PBE+D3(BJ) run on niobium tungsten vanadium sulfide NbWV₂S₈ [#187], no spin finished: relative energy vs. FM start = 34.62 meV per V atom
TPSS run on tantalum vanadium oxide TaVO₄ [#65], no spin (remark: doubtful: it includes the strain energy of another functional's geometry) finished: relative energy vs. FM start = 627.2 meV per V atom
r²SCAN run on LiLaVAs2 [Pmmm], no spin (remark: doubtful: it includes the strain energy of another functional's geometry) finished: relative energy vs. FM start = 699.6 meV per V atom
SCAN run on PbVO3 [P4mm], spins alternating (110) planes (remark: doubtful: it includes the strain energy of another functional's geometry) finished: relative energy vs. FM start = -19.80 meV per V atom